{"formula": "tetragonal AgPdZrHf", "sg": "P4mm, No. 99", "xc": "r2SCAN meta-GGA", "Ag-site V_zz [×10²¹ V/m²]": -4.36, "quadrupole asymmetry parameter for silver": 0.00}